Computed values

monoclinic zirconia, As substituting for O, on the O site with 3 Zr neighbours at a mean 2.09 Å, net spin 0 μB at charge +3 and 1 μB at charge +2, in a metastable form at charge +3 by r2SCAN meta-GGA (remark: it has rearranged away from the named sites; one charge is never the lowest (negative U)) => total mass-weighted distortion ΔQ (+3/+2) 4.89 amu^½ Å, maximum ionic displacement between the +3 and +2 charge states 0.56 Å
beta-silicon nitride, N vacancy paired with Hf substituting for Si, on the N site with 3 Si neighbours at a mean 1.73 Å, net spin 1 μB at charge +2 and 0 μB at charge +1 by HSE06 hybrid DFT (remark: one charge is never the lowest (negative U)) => total mass-weighted distortion ΔQ (+2/+1) 4.90 amu^½ Å, maximum ionic displacement between the +2 and +1 charge states 0.77 Å
cubic indium oxide, Rh substituting for In, on the In site with 6 O neighbours at a mean 2.18 Å, net spin 1 μB at charge +1 and 0 μB at charge 0 by DD-r²SCAN => total mass-weighted distortion ΔQ (+1/0) 1.33 amu^½ Å, maximum ionic displacement between the +1 and 0 charge states 0.09 Å
monoclinic hafnium oxide (P21/c), H interstitial defect paired with S substituting for O, on the O site with 3 Hf neighbours at a mean 2.08 Å, net spin 0 μB at charge +1 and 1 μB at charge 0 by HISS (remark: one charge is never the lowest (negative U)) => total mass-weighted distortion ΔQ (+1/0) 2.52 amu^½ Å, maximum ionic displacement between the +1 and 0 charge states 0.20 Å
interstitially incorporated Ge close to where the HfO2/SiO2 stack meets a strained Si0.75Ge0.25(001) layer pseudomorphic to Si, 2.3 Å into the amorphous SiO2 from interface 4, the lower (001) face of Si0.75Ge0.25 against SiO2, bonded to 3 O at charge +2, bonded to 1 H + 1 O + 1 Si at charge 0 by HSE06 hybrid DFT (remark: one site in one model; one charge is only metastable; the defect moves or rebonds away from this site; this method missed its lab check; includes rebonding) => mass-weighted distortion ΔQ (+2/0) 21.4 amu^½ Å
HfZrO4 (Pc), Sc on Hf's site next to a vacancy of O, on the O site with 2 Hf + 1 Zr neighbours at a mean 2.11 Å, net spin 1 μB at charge -2 and 0 μB at charge -3, in a metastable form at charge -2 by HISS (remark: the pair isn't bound at some charges) => total mass-weighted distortion ΔQ (-2/-3) 4.93 amu^½ Å, maximum ionic displacement between the -2 and -3 charge states 0.49 Å
α-quartz silica (P3221), Ge substituting for Si paired with C substituting for Si, net spin 1 μB at charge +1 and 0 μB at charge 0 by DD-r²SCAN => total mass-weighted distortion ΔQ (+1/0) 6.38 amu^½ Å, maximum ionic displacement between the +1 and 0 charge states 0.76 Å
InGaZnO4 (P2/m), N on O's site next to Sn on Ga's site, with its cations ordered, on the O site with 2 Ga + 2 Zn neighbours at a mean 2.03 Å, net spin 1 μB at charge +1 and 0 μB at charge 0, in a metastable form at charge 0 by r2SCAN meta-GGA => total mass-weighted distortion ΔQ (+1/0) 2.78 amu^½ Å, maximum ionic displacement between the +1 and 0 charge states 0.19 Å
cubic yttrium oxide (Ia-3), Fe substituting for Y, on the Y site with 6 O neighbours at a mean 2.28 Å, net spin 3 μB at charge +2 and 4 μB at charge +1 by HSE06 hybrid DFT => total mass-weighted distortion ΔQ (+2/+1) 2.54 amu^½ Å, maximum ionic displacement between the +2 and +1 charge states 0.34 Å
H interstitial at SiO2/polar Al0.25Ga0.75N interfaces, 1.5 Å into the amorphous SiO2 from interface 1, the metal face, (0001), of Al0.25Ga0.75N against SiO2, bonded to 1 N at charge +1, bonded to 1 Al at charge -1 by HSE06 hybrid DFT (remark: one site in one model; its depth differs with its charge; this method missed its lab check; includes rebonding) => mass-weighted distortion ΔQ (+1/-1) 15.3 amu^½ Å
zinc-blende GaAs (F-43m), Zn on Ga's site next to a vacancy of As, net spin 1 μB at charge -1 and 0 μB at charge -2 by HISS (remark: one charge is never the lowest (negative U)) => total mass-weighted distortion ΔQ (-1/-2) 9.67 amu^½ Å, maximum ionic displacement between the -1 and -2 charge states 0.92 Å
rock-salt magnesium oxide, Pd substituting for Mg, net spin 1 μB at charge -1 and 0 μB at charge -2 by HSE06 hybrid DFT => total mass-weighted distortion ΔQ (-1/-2) 2.99 amu^½ Å, maximum ionic displacement between the -1 and -2 charge states 0.24 Å